First-principles data

Task: estimate the r²SCAN+rVV10//rev-vdW-DF2 result for Co(CO)$_{4}$ adsorbed on the Si-precovered (13.7 nm⁻²), Co/Si-terminated (100) surface of CoSi (1.17 nm² cell) (remark: the same calculation in rev-vdW-DF2 missed its lab check on clean surfaces; the surface itself rearranges; the slab's lower magnetic state isn't used).
Answer: adsorption energy ΔE$_{ads}$ (exothermic negative) -2.41 eV

Task: estimate the r²SCAN+rVV10 result for CO adsorbed on amorphous Ta2O5 with 4.7 OH per nm² (coverage 0.79 per nm², intact) (remark: not checked against measurements; one small patch, and a learned potential made the glass; the surface is metastable, as it has a lower form).
Answer: adsorbate binding energy E$_{b}$ (more negative = stronger binding) -0.40 eV

Q: What does rev-vdW-DF2 give for SiH$_{2}$I$_{2}$ adsorbed on silicon-terminated RhSi(011) with the MnP structure (lattice axes b < a < c) and a precoverage of 15.2 F per nm² (1.58 nm² cell) (remark: this method missed its lab check on clean surfaces; the surface itself rearranges; the layer rearranges into a lower form than its reference; an adsorbed state may be short-lived; the layer has a lower arrangement that the search missed; may include a further rebuilding of the surface; the layer is metastable)?
A: The adsorption energy ΔE$_{ads}$ (exothermic negative) is -0.40 eV.

Task: estimate the r²SCAN+rVV10 result for HCOOH adsorbed on bare Pd(111) (coverage 0.95 per nm², intact) (remark: this method missed its lab check).
Answer: adsorbate binding energy E$_{b}$ (more negative = stronger binding) -0.81 eV

Task: estimate the r²SCAN+rVV10 result for PH$_{3}$ adsorbed on α-quartz SiO$_{2}$(10$\bar{1}$0) with 7.6 vicinal silanol groups per square nanometre (coverage 0.76 per nm², intact) (remark: this method missed its lab check).
Answer: adsorbate binding energy E$_{b}$ (more negative = stronger binding) -0.32 eV

Q: What does r²SCAN+rVV10 give for TiBr4 adsorbed on TiN(111), with a full layer of NH in the places of the next N (coverage 1.08 per nm², intact) (remark: not checked against measurements; an idealized termination)?
A: The adsorbate binding energy E$_{b}$ (more negative = stronger binding) is -1.24 eV.

Q: What does optB88-vdW//rev-vdW-DF2 give for N(CH$_{3}$)$_{2}$-precovered (3.0 nm⁻²), Si-terminated Mo$_{3}$Si(110) with adsorbed MoCl$_{5}$ (1.35 nm² cell) (remark: the same calculation in rev-vdW-DF2 missed its lab check on clean surfaces; the layer rearranges into a higher form than its reference, and a lower one may exist)?
A: The adsorption energy ΔE$_{ads}$ (exothermic negative) is -3.19 eV.

Q: What does RPBE//rev-vdW-DF2 give for CH$_{3}$OH on Ru(0001) with 5.9 preadsorbed CH$_{3}$ per nm² (1.02 nm² cell) (remark: the same calculation in rev-vdW-DF2 missed its lab check on clean surfaces)?
A: The adsorption energy ΔE$_{ads}$ (exothermic negative) is 0.23 eV and the ΔΔE_ads vs. clean surface (positive = weaker binding) is 0.36 eV.

Task: estimate the HSE06-D3//r²SCAN+rVV10 result for acetic acid adsorbed on bare GaP(110) (coverage 0.80 per nm², intact) (remark: the same calculation in r2SCAN+rVV10 missed its lab check).
Answer: adsorbate binding energy E$_{b}$ (more negative = stronger binding) -1.19 eV

Q: What does optB88-vdW//rev-vdW-DF2 give for Rh(CH$_{2}$CHCH$_{2}$)(CO)$_{2}$ adsorbed on Rh(211) already carrying 7.5 O adatoms per square nanometre (1.07 nm² cell) (remark: the same calculation in rev-vdW-DF2 missed its lab check on clean surfaces; the layer rearranges into a higher form than its reference, and a lower one may exist)?
A: The adsorption energy ΔE$_{ads}$ (exothermic negative) is -2.30 eV.

Task: estimate the r²SCAN+rVV10//rev-vdW-DF2 result for Ni(iPr-amd)2 adsorbed on Ni/Si-terminated NiSi(111) precovered with 2.6 H per nm² (1.54 nm² cell, iPr-amd: N,N'-diisopropylacetamidinate) (remark: the same calculation in rev-vdW-DF2 missed its lab check on clean surfaces; the layer rearranges into a higher form than its reference, and a lower one may exist).
Answer: adsorption energy ΔE$_{ads}$ (exothermic negative) -3.79 eV

Q: What does RPBE//rev-vdW-DF2 give for Si2H6 adsorbed on Si-terminated tetragonal MoSi2(112) precovered with 5.6 I per nm² (1.24 nm² cell) (remark: the same calculation in rev-vdW-DF2 missed its lab check on clean surfaces; the surface itself rearranges; the search may have missed a lower arrangement of the layer)?
A: The adsorption energy ΔE$_{ads}$ (exothermic negative) is 0.30 eV and the ΔΔE_ads vs. clean surface (positive = weaker binding) is 0.10 eV.

Q: What does RPBE-D3//r²SCAN+rVV10 give for CO$_{2}$/freestanding 1L-MoS$_{2}$ with V_S in the top S plane at a concentration of 1 per 16 sites of that plane (coverage 0.72 per nm², intact) (remark: not checked against measurements)?
A: The adsorbate binding energy E$_{b}$ (more negative = stronger binding) is -0.21 eV.

Task: estimate the optB88-vdW//rev-vdW-DF2 result for HF adsorbed on Si-terminated NbSi2(10-12) precovered with 16.3 F per nm² (1.53 nm² cell) (remark: the same calculation in rev-vdW-DF2 missed its lab check on clean surfaces; the surface itself rearranges; the layer has a lower arrangement that the search missed; may include a further rebuilding of the surface).
Answer: adsorption energy ΔE$_{ads}$ (exothermic negative) -0.30 eV and ΔΔE_ads vs. clean surface (positive = weaker binding) -0.07 eV

Q: What does rev-vdW-DF2 give for Cu(P(CH3)3)(acac) adsorbed on Al-terminated θ-CuAl2(001) precovered with 5.5 C2H5 per nm² (1.83 nm² cell, acac: acetylacetonate) (remark: this method missed its lab check on clean surfaces; the surface itself rearranges; an adsorbed state may be short-lived; it may split as it lands)?
A: The adsorption energy ΔE$_{ads}$ (exothermic negative) is -0.80 eV.

Q: What does rev-vdW-DF2 give for Ti(C$_{6}$H$_{6}$)$_{2}$ coadsorbed with a pre-existing CH$_{3}$ adlayer (7.7 per nm²) on Si-terminated C54-TiSi$_{2}$(111) (1.82 nm² cell) (remark: this method missed its lab check on clean surfaces; the surface itself rearranges)?
A: The adsorption energy ΔE$_{ads}$ (exothermic negative) is -0.53 eV.

Task: estimate the rev-vdW-DF2 result for CoCp2 adsorbed on bare Cu(100) (coverage 0.99 per nm², intact) (remark: the same calculation in r2SCAN+rVV10 missed its lab check).
Answer: adsorbate binding energy E$_{b}$ (more negative = stronger binding) -1.12 eV

Q: What does r²SCAN+rVV10 give for a freestanding WS₂ monolayer with adsorbed Mo(CO)₆ (associative (non-dissociative) adsorption at 0.72 nm⁻²) (remark: not checked against measurements)?
A: The adsorbate binding energy E$_{b}$ (more negative = stronger binding) is -0.37 eV.

Task: estimate the rev-vdW-DF2 result for SiH$_{2}$Cl$_{2}$ adsorbed at 5.7 Cl nm⁻² precoverage on the Ni-terminated δ-Ni$_{2}$Si(100) surface (axes b<a<c) (1.05 nm² cell) (remark: this method missed its lab check on clean surfaces; the layer rearranges into a higher form than its reference, and a lower one may exist).
Answer: adsorption energy ΔE$_{ads}$ (exothermic negative) -1.28 eV

Q: What does RPBE//rev-vdW-DF2 give for Mo(C6H6)2 adsorbed on Mo(321) precovered with 10.8 NH per nm² (1.67 nm² cell) (remark: the same calculation in rev-vdW-DF2 missed its lab check on clean surfaces; an adsorbed state may be short-lived; it may split as it lands)?
A: The adsorption energy ΔE$_{ads}$ (exothermic negative) is 0.35 eV.

Task: estimate the optB88-vdW//rev-vdW-DF2 result for Al(CH$_{3}$)$_{2}$Cl adsorbed on the Al-terminated Al$_{3}$Ta(110) surface precovered with 17.2 Al atoms/nm² (1.4 nm² cell) (remark: the same calculation in rev-vdW-DF2 missed its lab check on clean surfaces).
Answer: adsorption energy ΔE$_{ads}$ (exothermic negative) -1.02 eV and ΔΔE_ads vs. clean surface (positive = weaker binding) 0.46 eV

Task: estimate the optB88-vdW//rev-vdW-DF2 result for CH$_{3}$OH on Ir(111) with 1.9 preadsorbed MeCp ligands per nm² (1.61 nm² cell) (remark: the same calculation in rev-vdW-DF2 missed its lab check on clean surfaces).
Answer: adsorption energy ΔE$_{ads}$ (exothermic negative) -0.62 eV

Q: What does HSE06-D3//r²SCAN+rVV10 give for Mo(CO)₆-adsorbed slab of hydroxylated β-Ga₂O₃(010) with 5.8 terminal OH and 5.8 bridging OH per nm² (associative (non-dissociative) adsorption at 0.73 nm⁻²) (remark: not checked against measurements)?
A: The adsorbate binding energy E$_{b}$ (more negative = stronger binding) is -0.73 eV.

Task: estimate the RPBE-D3//r²SCAN+rVV10 result for atomic N adsorbed on AlN(10-10), with one OH on each top Al and one H on each top N (coverage 1.08 per nm²) (remark: not checked against measurements; the surface is metastable, as it has a lower form; a bond of the surface opens).
Answer: adsorbate binding energy E$_{b}$ (more negative = stronger binding) -1.88 eV and adsorption energy per half N$_{2}$ molecule consumed, free N$_{2}$ as reference 3.17 eV